First-principles data

We ran r²SCAN+rVV10 on an inhibitor layer of trimethoxy(propyl)silane (bound by Si(nPr)(OMe)3 → SiC6H15O3* + ½ H2) on bare Cu(111) slab (surface cell area 1.48 nm²) (remark: this method missed its lab check on layers' densities and losses; the full layer is bonded otherwise than a lone molecule; the full layer is unfavourable at 200 °C and 100 Pa; this layer may not form) and found that its saturation coverage θ_sat (filled until no sites remain or further molecules gain over 0.5 eV less than the first) is 2.0 molecules per nm². When the reaction CH3C(C)C(CH2)(CH3)O* → CH3C(C)C(CH)(CH3)O* + H* on Ru(0001) is calculated with RPBE//rev-vdW-DF2, the forward activation barrier from the adsorbed reactant is 0.63 eV. When α-diplatinum silicide is calculated with DFT-r2SCAN (remark: not checked against measurements), the ballistic conductance per unit area across the (001) plane is 0.988 ×10¹⁵ S/m², the ballistic conductance per unit area across the (100) plane is 0.499 ×10¹⁵ S/m², the ballistic conductance per unit area across the (110) plane is 0.544 ×10¹⁵ S/m², the ballistic conductance per unit area across the (101) plane is 0.699 ×10¹⁵ S/m², the ballistic conductance per unit area across the (111) plane is 0.629 ×10¹⁵ S/m² and the direction-averaged specific Sharvin conductance is 0.693 ×10¹⁵ S/m². We ran ωB97M-V/SMD//B3LYP-D4 with 12 explicit outer waters on the [Cd(H3SiO4)(H2O)5]⁺ cation in water (octahedral, singlet, ligand bound by 1 O, protonated at O ×3; ligand, in any protonation state: silicate) and found that its sum of IAO charges on the outer-shell water molecules is 0.36 e. When O-doped GaN (P63mc, 2.78% of N sites substituted, 1.2×10²¹ cm⁻³) (without spin-orbit coupling, periodic arrangement of neutral dopant atoms, undoped bulk r2SCAN cell dimensions) is calculated with LAK on r²SCAN geometries (remark: the same calculation in HSE06 missed its lab check), the rigid-band blue shift of the absorption edge of the undoped host at the same electron density is 1.488 eV, the optical mass for the same number of electrons added to the frozen bands of the undoped host is 0.460 m_0 and the unscreened ħω_p (undoped host, rigid bands, same electron concentration) is 1.91 eV. We ran HSE06 + transition-state theory with r²SCAN prefactors on an interstitial H2 molecule in amorphous In-Ga-Zn oxide (In:Ga:Zn = 2:3:1) (mean across sites adjacent to voids) (remark: a learned potential made the glass; not checked against measurements) and found that its log10 rate constant (s⁻¹) for the lowest-barrier conversion of H2 into one metal-bound H and a hydroxyl, q = 0, T = 100 °C is 4.3, its log10 rate constant (s⁻¹) for the lowest-barrier conversion of H2 into one metal-bound H and a hydroxyl, q = 0, T = 250 °C is 6.4 and its log10 rate constant (s⁻¹) for the lowest-barrier conversion of H2 into one metal-bound H and a hydroxyl, q = 0, T = 400 °C is 7.6. We ran HISS on the •Ge≡Ge3 defect near the GeO2/Ge(001) interface (Ge side of interface 2, d = 1.4 Å) (remark: one site in one model; the same calculation in HSE06 failed its lab check on Si and SiC) and found that its effective correlation energy U_eff at charge state 0 is 0.65 eV. When an ordered monolayer of the phosphonic acid C4H11O3P (R-PO(OH)2 → RPO3H* + ½ H2, R = butyl) on unmodified silver (111) (3.97 × 10¹⁴ molecules/cm², 2 per cell) is calculated with optB88-vdW on rev-vdW-DF2 geometries (remark: not checked against measurements), the monolayer formation energy per molecule from the uncoated substrate and the vapor (negative values favorable) is -1.66 eV. When O-vacancy defect near the interface of an amorphous Al2O3 film on amorphous InGaZnO4 (1.5 Å into the amorphous InGaZnO4 from interface 1, total charge +1, reaction: H in the O vacancy → the vacancy + H on a nearby anion) is calculated with HSE06 + transition-state theory with a kT/h prefactor (remark: one path at one site in one model; not checked against measurements), the log10 of the forward rate constant (s⁻¹) from the ZPE-corrected barrier at 125 °C is -3.9, the log10 of the forward rate constant (s⁻¹) from the ZPE-corrected barrier at 400 °C is 3.2, the log10 k_−1 (k_−1 in s⁻¹, reverse step, ZPE-corrected) at 125 °C is 0.2 and the log10 k_−1 (k_−1 in s⁻¹, reverse step, ZPE-corrected) at 400 °C is 5.7. We ran PBE0-D3(BJ) on the gas-phase reaction W(NEt2)6 + NH3 → W(NH2)(NEt2)5 + HNEt2 and found that its magnitude of the imaginary vibrational frequency at the first-order saddle point is 151 cm⁻¹, its d_TS(N-H), breaking bond is 1.017 Å, its d_TS(W-N), breaking bond is 2.627 Å, its d_TS(N-H), forming bond is 1.856 Å and its d_TS(W-N), forming bond is 2.318 Å. We ran harmonic transition-state theory on RPBE//rev-vdW-DF2 on the reaction MoO* → Mo* + O* on Mo(111) and found that its log10(k_1/s⁻¹), forward step, T = 200 °C is 4.5, its log10(k_1/s⁻¹), forward step, T = 300 °C is 6.0, its log10(k_1/s⁻¹), forward step, T = 400 °C is 7.1 and its log10 of the reverse rate coefficient in s⁻¹ per surface site at 300 °C, for unit coverages of the reacting species is 10.1. When beta1-NiZn is calculated with DFT-PBEsol, the lattice constant a is 2.6657 Å and the unit cell dimension c is 3.2287 Å. When NiZn (P4/mmm) is measured, a = 2.747, c = 3.178 Å (tetragonally distorted CsCl type). We ran DFT-r2SCAN on NbRuP [Pnma] (short axis b, intermediate axis a, long axis c) and found that its lattice constant a is 6.343 Å, its lattice parameter b is 3.719 Å and its unit cell dimension c is 7.167 Å. When decomposition of adsorbed Rh(PF3)2 to adsorbed Rh(PF3) and adsorbed PF3 on the Rh(211) surface is calculated with rev-vdW-DF2 (remark: this method missed its lab check; the saddle is mainly another motion than the bond's breaking), the forward activation barrier from the adsorbed reactant is 0.09 eV. When aqueous-phase [Cu(C2H7NO)(OH)] (linear, singlet, ligand bound by 1 amine N, protonated at alcohol O; ligand, in any protonation state: ethanolamine) is calculated with ωB97M-V/SMD//B3LYP-D4 with 12 explicit outer waters, the sum of IAO charges on the outer-shell water molecules is -0.19 e. When the ligand transfer F* + Si(CH3)4 → CH3* + SiF(CH3)3, which hands CH3 to a top Al atom (originally bonded to 2 O and 2 F) on fluorinated α-Al2O3(0001) with 10.2×10¹⁴ F/cm² (1.37 nm² supercell) is calculated with HSE06-D3(BJ)//r²SCAN+rVV10 (remark: r2SCAN+rVV10 missed its lab check on barriers; a higher saddle may lie on the way; the starting site has a lower form), the forward activation barrier starting from the adsorbed reactant is 1.04 eV, the saddle-point energy relative to the separated reactants is 0.69 eV, the backward barrier from the adsorbed product state is 1.43 eV and the effective barrier including desorption, defined as the largest rise from any state to a later state is 1.04 eV. When an In atom (neighbours O at 2.05, 2.15, 2.20 and 2.20 Å; H at 1.80 Å; nearest metal In at 3.28 Å; 1.8 Å from the defect) at interstitial H (charge -1; as H on metal; nearest metals In at 1.8 Å, Ga at 2.4 Å, In at 2.6 Å, In at 3.2 Å and Zn at 3.4 Å) in In-Ga-Zn oxide (amorphous, 2:1:1 metal atomic ratio) is calculated with LAK on r²SCAN geometries (remark: such values missed their lab check, which had only other elements; a learned potential made the glass; usually not the lowest form at this charge; includes a lasting rearrangement of the glass), the ¹¹⁵In C_Q is -230 MHz and the EFG asymmetry parameter η is 0.27. We ran PBEsol ΔSCF on HSE06 geometries on a C atom (bonded to 2 O at 1.37 to 1.39 Å and 2 Si at 1.90 to 1.92 Å; bonded to the added O; 0.5 Å into the 4H-SiC from the interface at the C face (000-1) of 4H-SiC) at interstitial O (charge 0; 0.5 Å into the 4H-SiC from the interface at the C face (000-1) of 4H-SiC) in a stack of 4H-SiC substrate with its polar faces covered by nitrided SiO2 (remark: atoms' shifts narrowly missed their lab check; one small model of the interface; a lower structure may be missing) and found that its C 1s core-level shift (CLS) referenced to the same atom in the defect-free cell is 1.46 eV, its initial-state term of ΔE_B(C 1s) relative to the same atom in the defect-free model is 1.04 eV and its final-state term of ΔE_B(C 1s) relative to the same atom in the defect-free model is 0.42 eV. We ran B2GP-PLYP-D3(BJ)//ωB97X-D3(BJ) on gaseous MoCl5(SMe) (name: pentachloro(methanethiolato)molybdenum) (remark: not checked against measurements; spin-contaminated) and found that its adiabatic electron affinity (AEA) is 4.04 eV and its vertical photodetachment energy of the anion is 4.40 eV. We ran PBEsol ΔSCF on r²SCAN geometries on a Hf atom (bonded to 6 O at 2.01 to 2.49 Å and 1 Al at 3.08 Å; 2.8 Å into the monoclinic HfO2(001) from the electrode's outer plane) in a stack of monoclinic HfO2(001) between Ti3AlC(001) electrodes (remark: atoms' shifts narrowly missed their lab check; one small model of the interface; the stack's own moments are left out; a final state screened by an electron from the metal, up to 1 eV under the poorly screened one; the oxide's binding energies are probably too high) and found that its Fermi-referenced Hf 4f binding energy of the solid minus the vacuum-referenced value for HfF4 gas is -8.46 eV. When the [VF5(OH)]⁻ anion in water (octahedral, S = 0) is calculated with B3LYP-D4/C-PCM with no outer waters, the highest harmonic vibrational frequency is 3732 cm⁻¹. We ran rev-vdW-DF2 on Cp adsorbed on Si-terminated C54-TiSi2(111) (remark: this method missed its lab check; the surface itself rearranges) and found that its formation energy relative to CH4(g) and H2(g) is 5.29 eV. We ran r²SCAN-D4//ωB97X-D3(BJ) on the gas-phase dissociative ionization e⁻ + LuMe2 → LuMe + CH3⁺ + 2 e⁻ (remark: not checked against measurements) and found that its thermodynamic energy threshold E_thr at 0 K is 12.47 eV. We ran DD-PBE0 on F on O's site in amorphous Ga-Zn oxide (Ga:Zn = 1:1) (at an O site originally bonded to Ga at 1.83 Å, Ga at 1.84 Å, Zn at 1.98 Å, Fermi level at the conduction band minimum, against ½F2 and ½O2) (remark: a learned potential made the glass; not checked against measurements; one site in one model) and found that its formation energy in charge state +1 is 1.12 eV and its formation energy in charge state -1 is 0.30 eV.